DFT results

Within GGA-PBE, Ga6Al2NP7 (Pm) (-0.8% biaxial strain in the (100) plane) is found to have a volume of 19.3 Å³ per atom.